Calculated properties

* (101̄4) surface of NiCl₂, reaction Ni(PEt3)2* + 2 Cl* → Ni vacancy + NiCl2(PEt3)2(g) at a top Ni atom (originally bonded to 5 Cl), 1.44 nm² slab cell: RPBE//r2SCAN+rVV10 (remark: not checked against measurements; another spin state is close in energy) etch product desorption energy -0.40 eV
* CH₃O* dissociation to CH₃* + O* at the (111) surface of molybdenum: r2SCAN+rVV10//rev-vdW-DF2 (remark: not checked against measurements) Δ_rE for separately adsorbed species -1.13 eV